When the gas-phase dissociative electron attachment e⁻ + Ru(allyl)Br(CO)3 → Ru(allyl)Br(CO)2⁻ + CO is calculated with r2SCAN-D4//ωB97X-D3(BJ) (remark: not checked against measurements), the thermochemical threshold at 0 K is -0.50 eV.
When the gas-phase dissociative ionization e⁻ + MoMeF2 → MoF2⁺ + CH3 + 2 e⁻ is calculated with B2GP-PLYP-D3(BJ)//ωB97X-D3(BJ) (remark: not checked against measurements), the thermochemical threshold at 0 K is 11.36 eV.
We ran CCSD(T)//ωB97X-D3(BJ) on the gas-phase dissociative ionization e⁻ + InMe(NMe2) → InMe + NMe2⁺ + 2 e⁻ (remark: not checked against measurements; a ground state's spin is unsure; the ion is taken intact, though it has a lower isomer) and found that its thermochemical threshold at 0 K is 10.02 eV.
We ran r2SCAN-D4//ωB97X-D3(BJ) on the gas-phase dissociative ionization e⁻ + InBr3(py) → InBr3 + pyridine⁺ + 2 e⁻ (py: pyridine) (remark: not checked against measurements) and found that its thermochemical threshold at 0 K is 10.14 eV.
When the gas-phase dissociative ionization e⁻ + InMe(NMe2) → In(NMe2)⁺ + CH3 + 2 e⁻ is calculated with CCSD(T)//ωB97X-D3(BJ) (remark: not checked against measurements), the thermochemical threshold at 0 K is 7.70 eV.
We ran B2GP-PLYP-D3(BJ)//ωB97X-D3(BJ) on the dissociative attachment process e + IrOI2 → I⁻ + IrOI in the gas phase (remark: not checked against measurements; a ground state's spin is unsure) and found that its thermochemical threshold at 0 K is -0.39 eV.
We ran ωB97M-V//ωB97X-D3(BJ) on the SiF2Br⁺ + Br + 2e⁻ channel in electron ionization of gaseous SiF2Br2 (remark: not checked against measurements) and found that its thermochemical threshold at 0 K is 12.38 eV.
We ran ωB97M-V//ωB97X-D3(BJ) on the gas-phase ion-pair formation e⁻ + AlH2Ph → AlHPh⁺ + H⁻ + e⁻ (remark: not checked against measurements) and found that its thermochemical threshold at 0 K is 9.27 eV.
When the dissociative attachment process e + WClBr3 → Br⁻ + WClBr2 in the gas phase is calculated with r2SCAN-D4//ωB97X-D3(BJ) (remark: not checked against measurements), the thermochemical threshold at 0 K is 0.14 eV.
We ran CCSD(T)//ωB97X-D3(BJ) on the gas-phase dissociative ionization e⁻ + HfCpF2 → HfF2⁺ + Cp + 2 e⁻ (remark: not checked against measurements) and found that its thermochemical threshold at 0 K is 12.05 eV.
We ran PBE0-D3(BJ)//ωB97X-D3(BJ) on the gas-phase ion-pair formation e⁻ + SiMe3(CH2tBu) → SiMe3⁻ + CH2tBu⁺ (rearranged) + e⁻ (remark: not checked against measurements) and found that its thermochemical threshold at 0 K is 9.28 eV.
When the gas-phase dissociative electron attachment e⁻ + SnEtCl3 → SnCl3 + C2H5⁻ is calculated with PBE0-D3(BJ)//ωB97X-D3(BJ) (remark: not checked against measurements), the thermochemical threshold at 0 K is 3.04 eV.
When the gas-phase dissociative ionization e⁻ + CH2BrI → CH2Br + I⁺ + 2 e⁻ is calculated with r2SCAN-D4//ωB97X-D3(BJ), the thermochemical threshold at 0 K is 12.36 eV.
We ran B2GP-PLYP-D3(BJ)//ωB97X-D3(BJ) on the CF⁺ + Cl + 2e⁻ channel in electron ionization of gaseous CFCl (remark: this method's mean absolute error is over its lab check's limit) and found that its thermochemical threshold at 0 K is 12.51 eV.
When the gas-phase dissociative electron attachment e⁻ + AgCl(CO) → Ag(CO) + Cl⁻ is calculated with CCSD(T)//ωB97X-D3(BJ) (remark: not checked against measurements), the thermochemical threshold at 0 K is 0.70 eV.
We ran r2SCAN-D4//ωB97X-D3(BJ) on the gas-phase dissociative electron attachment e⁻ + InEt2Cl → InEt2 + Cl⁻ (remark: not checked against measurements) and found that its thermochemical threshold at 0 K is 0.74 eV.
We ran r2SCAN-D4//ωB97X-D3(BJ) on the gas-phase dissociative electron attachment e⁻ + SiCl3(dmae) → SiCl3 + dmae⁻ (dmae: 2-dimethylaminoethoxo) (remark: not checked against measurements) and found that its thermochemical threshold at 0 K is 3.01 eV.
When the gas-phase dissociative ionization e⁻ + GeH2Et2 → GeHEt2 + H⁺ + 2 e⁻ is calculated with r2SCAN-D4//ωB97X-D3(BJ) (remark: not checked against measurements), the thermochemical threshold at 0 K is 17.08 eV.
We ran PBE0-D3(BJ)//ωB97X-D3(BJ) on the formation of the SnFCl2⁺/F⁻ ion pair in electron collisions with free SnF2Cl2 molecules (remark: not checked against measurements) and found that its thermochemical threshold at 0 K is 10.27 eV.
We ran r2SCAN-D4//ωB97X-D3(BJ) on the gas-phase dissociative electron attachment e⁻ + InCl2(NC4H8) → InCl(NC4H8)⁻ + Cl (ligand: pyrrolidino) (remark: not checked against measurements) and found that its thermochemical threshold at 0 K is 1.16 eV.
We ran r2SCAN-D4//ωB97X-D3(BJ) on the gas-phase dissociative electron attachment e⁻ + SiH2Et → SiHEt⁻ + H (remark: not checked against measurements) and found that its thermochemical threshold at 0 K is 2.09 eV.
We ran r2SCAN-D4//ωB97X-D3(BJ) on the dissociative attachment process e + HSCH2CH2SH → H⁻ + HSCHCH2SH in the gas phase (parent molecule: 1,2-ethanedithiol) (remark: not checked against measurements) and found that its thermochemical threshold at 0 K is 3.00 eV.
We ran PBE0-D3(BJ)//ωB97X-D3(BJ) on the gas-phase dissociative electron attachment e⁻ + Te(NMe2) → Te + NMe2⁻ (remark: not checked against measurements) and found that its thermochemical threshold at 0 K is 1.49 eV.
When the gas-phase dissociative electron attachment e⁻ + SiMe2(OSiMe3)2 → SiMe2(OSiMe3)⁻ + OSiMe3 (parent molecule: octamethyltrisiloxane) is calculated with ωB97M-V//ωB97X-D3(BJ) (remark: not checked against measurements), the thermochemical threshold at 0 K is 4.99 eV.